## monoclinic CrNbMo₂W₂C₆ (Cm, No. 8)
optB88-vdW results
average DOS within approximately ±0.4 eV of the Fermi level: 0.358 states/eV per atom